Relaxed structures from a DFT study of an ordered monolayer of the carboxylic acid C12H24O2 (R-COOH → RCOO* + ½ H2, R = undecyl) on bare Mo(110)

They can include metastable forms, forms that only their symmetry keeps from distorting, and reference structures, such as a clean host or a free molecule. Many lattices were held, and may come from another functional. Learned potentials proposed many of the starting structures, and made any amorphous part.

A slab (12 C, 23 H, 16 Mo and 2 O atoms), relaxed in rev-vdW-DF2 with the first 8 atoms held:
53
Lattice="-5.4456 0 0 -0.9076 -5.1342 0 0 0 42" pbc="T T F"
Mo -5.446 -3.851 1
Mo -2.723 -3.851 1
Mo -3.63 -1.284 1
Mo -0.908 -1.284 1
Mo -4.538 -2.567 3.223
Mo -1.815 -2.567 3.223
Mo -2.723 0 3.223
Mo 0 0 3.223
Mo -3.603 -1.274 5.444
Mo -0.906 -1.296 5.433
Mo -5.458 -3.843 5.472
Mo -2.73 -3.836 5.479
Mo -4.569 -2.547 7.632
Mo -2.744 -0.056 7.618
Mo -0.08 -0.038 7.586
Mo -1.816 -2.579 7.699
O -4.431 -3.947 9.248
O -1.329 -3.905 9.344
C -5.585 -3.221 9.549
H -1.36 -0.868 10.304
C -5.488 -2.487 10.865
H -4.539 -1.921 10.858
C -1.206 -1.546 11.167
H -2.14 -2.125 11.282
H -5.401 -3.253 11.663
H -2.985 -4.116 11.811
H -5.403 -0.208 12.306
C -0.94 -0.71 12.417
C -2.912 -4.785 12.689
H -2.996 -0.134 12.788
H -0.842 -1.375 13.297
H -3.669 -2.174 13.383
H -1.605 -3.523 13.862
C -2.614 -3.975 13.951
C -3.631 -2.873 14.24
H -4.644 -3.317 14.313
H -2.559 -4.659 14.82
H -4.389 -0.292 14.941
H -2.322 -1.642 15.447
C -3.334 -2.089 15.519
C -4.355 -0.989 15.8
H -5.366 -1.439 15.863
H -3.296 -2.785 16.378
H -6.067 -3.561 16.487
H -3.986 -4.869 17.017
C -4.081 -0.201 17.08
C -6.036 -4.254 17.348
H -1.59 -4.727 17.392
H -4.041 -0.895 17.941
C -5.784 -3.47 18.634
H -4.787 -3 18.622
H -1.084 -2.671 18.776
H -5.827 -4.131 19.515
